Simulation summary

With PBEsol (partly with r2SCAN force constants) + T-matrix and Boltzmann transport, we obtain for F incorporated on the As sublattice in zinc-blende AlAs (neutral, F relaxed off the site, like an interstitial beside a vacancy, 1e20 defects/cm³) (remark: the same calculation in r2SCAN missed its lab check) a mean phonon-defect scattering rate at 0.5 THz (force-constant perturbation only) of 0.076 ns⁻¹, a mean phonon-defect scattering rate at 1 THz (force-constant perturbation only) of 2.0 ns⁻¹, a mean phonon-defect scattering rate at 1.5 THz (force-constant perturbation only) of 40 ns⁻¹, a mean phonon-defect scattering rate at 2 THz (force-constant perturbation only) of 95 ns⁻¹, a mean phonon-defect scattering rate at 3 THz (force-constant perturbation only) of 95 ns⁻¹ and a mean phonon-defect scattering rate at 4 THz (force-constant perturbation only) of 83 ns⁻¹.